First-principles data

formula  case  functional  remark  difference in gas-referenced transition-state energy between the covered and clean surfaces (covered − clean) [eV]
step Ir(acac)3* → Ir(CH3C(O)CC(CH3)O)(acac)2* + H* on the (211) face of iridium precovered by 1.1 acetylacetonate adsorbates per nm²  1.82 nm² cell, acac: acetylacetonate  RPBE//rev-vdW-DF2  -  0.56
reaction Ru(acac)2(CO)2* → Ru(CH3C(O)CHC(CH2)O)(acac)(CO)2* + H* on Ru(10-15) precovered with 8.9 H per nm²  1.69 nm² cell, acac: acetylacetonate  optB88-vdW//rev-vdW-DF2  the same calculation in rev-vdW-DF2 missed its lab check on clean surfaces' barriers; it binds differently on the clean surface  1.33
reaction Rh(C2H4)2(Cp)* → Rh(C2H4)2* + (Cp)* on Rh(111) precovered with 1.9 (Cp) per nm²  slab cell with a surface area of 1.57 nm²  RPBE//rev-vdW-DF2  the clean surface's value is doubtful; only an estimate, as no saddle converged  1.04
the reaction MoCl5* → MoCl4* + Cl* on Mo(321) precovered with 7.2 CH3 per nm²  1.11 nm² cell  optB88-vdW//rev-vdW-DF2  the same calculation in rev-vdW-DF2 missed its lab check on clean surfaces' barriers; the layer rearranges into a higher form than its reference, and a lower one may exist; the search may have missed a lower arrangement of the layer; the clean surface's value is doubtful  4.61